{"compound": "Li₂TaNbO₆", "space_group": "R3", "system": "neutral Ta vacancy (VTa), relative to the pure elements, supercell of 40 atoms", "method": "PW91", "remark": "doubtful: it includes the strain energy of another functional's geometry", "defect formation energy [eV]": 16.43}
{"compound": "TiS₃", "space_group": "P2₁/m", "system": "neutral Ti vacancy (VTi), Ti-rich case, periodic cell with 32 atoms", "method": "rev-vdW-DF2", "remark": "doubtful: it includes the strain energy of another functional's geometry", "defect formation energy [eV]": 6.76}